First-principles data

| Crystal | Symmetry | Theory | ΔHf [eV per atom] |
|---|---|---|---|
| Rb2LiAgThO4 | Cm | MACE-MPA-0 (machine-learned potential) | -2.08 |